Computed values

r2SCAN+rVV10 and r2SCAN predicts that selenium disulfide (C2) has a second-order elastic constant C46 of 3.4 GPa.

r2SCAN + SOC gives Bi2PdFeZr2 (I-42d) (remark: The undoped crystal's own electrons and holes change the coefficient by 10 μV/K or more up to 10¹⁸ per cm³ at 600 K and up to 10¹⁹ at 900 K, and the second set's often at heavier doping and lower temperature too. Those values, of which some even have their sign reversed, hang on the gap, and on giving electrons and holes the same relaxation time. HSE06 gives these bands a gap of 1.00 eV) an intrinsic electrical conductivity in the a direction divided by the relaxation time at 600 K of 0.0099 ×10¹⁸ per Ω m s, an intrinsic electrical conductivity in the a direction divided by the relaxation time at 900 K of 0.21 ×10¹⁸ per Ω m s, an undoped conductivity σ along lattice vector c divided by scattering time τ at 600 K of 0.0038 ×10¹⁸ per Ω m s and an undoped conductivity σ along lattice vector c divided by scattering time τ at 900 K of 0.078 ×10¹⁸ per Ω m s.

HSE06 + SOC predicts that n-type carriers in Ge4Se3S (P-1) has a peak relaxation-time-normalized power factor at room temperature of 27 ×10¹⁰ W/(m K² s), a peak relaxation-time-normalized power factor at 600 K of 60 ×10¹⁰ W/(m K² s) and a peak relaxation-time-normalized power factor at 900 K of 87 ×10¹⁰ W/(m K² s).

r²SCAN predicts that InAsO4 (Pnma) has an average vibrational frequency of the indium atoms of 162 cm⁻¹, an average vibrational frequency of the arsenic atoms of 333 cm⁻¹ and an average vibrational frequency of the oxygen atoms of 469 cm⁻¹.